Simulation summary

Compound, Case, Theory, Remark, Result
bare W(110), "MoO2Cl2 adsorbed on a full inhibitor layer of (dimethylamino)trimethylsilane (bound by SiMe3(NMe2) → SiC5H14N* + ½ H2; 2.0 per nm²), 1.48 nm² cell", transition-state theory on rev-vdW-DF2//r²SCAN+rVV10, not checked against measurements; with estimated vibrations, Arrhenius parameter Ea of molecular desorption at 400 °C 1.34 eV; log10 of the molecular desorption rate constant in s⁻¹ at 250 °C 5.1; log10 of the molecular desorption rate constant in s⁻¹ at 400 °C 8.0; log10 of the molecular desorption rate constant in s⁻¹ at 550 °C 9.8
amorphous Si3N4 with 4.3×10¹⁴ cm⁻² NH2 and 4.3×10¹⁴ cm⁻² NH, "tricarbonyl(trimethylenemethane)ruthenium adsorbed on a full inhibitor layer of methanesulfonic acid (bound by MeSO3H + NH2* → CH3SO3* + NH3; 3.4 per nm²), lateral cell area: 1.16 nm²", transition-state theory on HSE06-D3(BJ)//r²SCAN+rVV10, not checked against measurements; one patch of a glass that a learned potential made; the slab has a lower form; with estimated vibrations, Arrhenius parameter Ea of molecular desorption at 250 °C 0.57 eV; log10 of the molecular desorption rate constant in s⁻¹ at 150 °C 10.8; log10 of the molecular desorption rate constant in s⁻¹ at 250 °C 12.1; log10 of the molecular desorption rate constant in s⁻¹ at 350 °C 13.0
"Ru (0001), bare", "RuO4 adsorbed on a full inhibitor layer of 2,2,6,6-tetramethyl-3,5-heptanedione (enol) (bound by Hthd → C11H19O2* + ½ H2; 1.9 per nm²), less one molecule per cell,, lateral cell area: 1.57 nm²", transition-state theory on rev-vdW-DF2//r²SCAN+rVV10, "not checked against measurements; the adsorbed precursor has a lower state, perhaps behind a barrier; with estimated vibrations", Arrhenius parameter Ea of molecular desorption at 250 °C 4.30 eV; log10 of the molecular desorption rate constant in s⁻¹ at 150 °C -33.6; log10 of the molecular desorption rate constant in s⁻¹ at 250 °C -23.7; log10 of the molecular desorption rate constant in s⁻¹ at 350 °C -17.1
amorphous SiO2 surface with an OH density of 4.1 nm⁻², "bis(cyclopentadienyl)ruthenium adsorbed on a full inhibitor layer of butylphosphonic acid (bound by BuPO3H2 + OH* → PC4H10O3* + H2O; 3.4 per nm²), lateral cell area: 1.45 nm²", transition-state theory on r²SCAN+rVV10, not checked against measurements; one patch of a glass that a learned potential made; the slab has a lower form; with estimated vibrations, "Arrhenius parameter Ea of molecular desorption at 250 °C 0.70 eV; lg(A/s⁻¹) for desorption of the undissociated molecule, T = 250 °C 16.3; log10 of the molecular desorption rate constant in s⁻¹ at 150 °C 8.0; log10 of the molecular desorption rate constant in s⁻¹ at 250 °C 9.6; log10 of the molecular desorption rate constant in s⁻¹ at 350 °C 10.7"
"Pt (111), bare", "3-hexyne adsorbed, lateral cell area: 1.07 nm²", transition-state theory on optB88-vdW//r²SCAN+rVV10, not checked against measurements; its electronic state is in doubt, Arrhenius parameter Ea of molecular desorption at 250 °C 2.73 eV; log10 of the molecular desorption rate constant in s⁻¹ at 150 °C -13.7; log10 of the molecular desorption rate constant in s⁻¹ at 250 °C -7.5; log10 of the molecular desorption rate constant in s⁻¹ at 350 °C -3.3; log10 of the molecular desorption rate constant in s⁻¹ at 450 °C -0.2
amorphous HfO2 surface with an OH density of 6.7 nm⁻², "H2O adsorbed on a full inhibitor layer of trimethoxy(propyl)silane (bound by Si(nPr)(OMe)3 + H* → SiC5H13O2* + CH4O; 2.5 per nm²), lateral cell area: 1.19 nm²", transition-state theory on ωB97M-V//r²SCAN+rVV10, r2SCAN+rVV10 missed its lab check on layers' densities and losses; one patch of a glass that a learned potential made, Arrhenius parameter Ea of molecular desorption at 250 °C 0.60 eV; log10 of the molecular desorption rate constant in s⁻¹ at 150 °C 8.9; log10 of the molecular desorption rate constant in s⁻¹ at 250 °C 10.3; log10 of the molecular desorption rate constant in s⁻¹ at 350 °C 11.2; log10 of the molecular desorption rate constant in s⁻¹ at 450 °C 11.8
"Mo (110), bare", "tricarbonyl(trimethylenemethane)ruthenium adsorbed on a full inhibitor layer of acetic acid (bound by AcOH → C2H3O* + O* + ½ H2; 3.9 per nm²), less one molecule per cell,, lateral cell area: 1.54 nm²", transition-state theory on r²SCAN+rVV10, not checked against measurements; it binds more strongly between the inhibitors; rates may be too high at low temperature; with estimated vibrations, "Arrhenius parameter Ea of molecular desorption at 250 °C 0.88 eV; lg(A/s⁻¹) for desorption of the undissociated molecule, T = 250 °C 20.0; log10 of the molecular desorption rate constant in s⁻¹ at 150 °C 9.5; log10 of the molecular desorption rate constant in s⁻¹ at 250 °C 11.5; log10 of the molecular desorption rate constant in s⁻¹ at 350 °C 12.9"
Cu2O(100) with 5.6 bridging OH per nm² (a model of copper's native oxide), "tetrakis(dimethylamido)titanium adsorbed, 1.43 nm² cell", transition-state theory on optB88-vdW//r²SCAN+rVV10, not checked against measurements, Arrhenius parameter Ea of molecular desorption at 250 °C 1.11 eV; log10 of the molecular desorption rate constant in s⁻¹ at 150 °C 5.6; log10 of the molecular desorption rate constant in s⁻¹ at 250 °C 8.2; log10 of the molecular desorption rate constant in s⁻¹ at 350 °C 9.9; log10 of the molecular desorption rate constant in s⁻¹ at 450 °C 11.1
amorphous Al2O3 surface with an OH density of 7.2 nm⁻², "SnCl4 adsorbed, lateral cell area: 1.11 nm²", transition-state theory on r²SCAN+rVV10, not checked against measurements; one patch of a glass that a learned potential made; the slab has a lower form, "Arrhenius parameter Ea of molecular desorption at 250 °C 1.49 eV; lg(A/s⁻¹) for desorption of the undissociated molecule, T = 250 °C 17.7; log10 of the molecular desorption rate constant in s⁻¹ at 150 °C -0.1; log10 of the molecular desorption rate constant in s⁻¹ at 250 °C 3.3; log10 of the molecular desorption rate constant in s⁻¹ at 350 °C 5.6; log10 of the molecular desorption rate constant in s⁻¹ at 450 °C 7.3"